Simulation summary

trigonal WCo4Al intermetallic in No. 164 | MACE-MPA-0 (machine-learned potential) | modulus of rigidity (Hill average): 74.38 GPa | Young's modulus E in the Hill approximation: 198.4 GPa | stiffness matrix element C11: 314.3 GPa | stiffness matrix element C12: 148.3 GPa | stiffness matrix element C13: 135.9 GPa | stiffness matrix element C33: 322.0 GPa
Ag9In2Bi in P4/mmm, neutral In interstitial, 24-atom cell, from the pure elements | PET-OMat-S (machine-learned potential) (remark: doubtful: the cell, or its vacuum, may be too small for this result) | defect formation energy: 1.50 eV
Nb2O3 in R-3 | DFT-HSE06 | theoretical energy gap: 0.60 eV
hexagonal Ti4Al3 intermetallic in No. 176 | DFT-PBEsol | mean atomic volume: 16.0 Å3/atom